Calculated properties

[PBE0-D3(BJ)] gas-phase reaction MoCl(OH)4 → Mo(OH)4 + Cl: Mo-Cl distance to the leaving ligand in the reactant = 2.413 Å, total Wiberg-Mayer bond order to the leaving ligand = 0.58, relaxed force constant of the bond that breaks = 131 N/m, Bader charge on the leaving ligand in the reactant = -0.67 e, electronic dissociation energy to unrelaxed fragments = 390 kJ/mol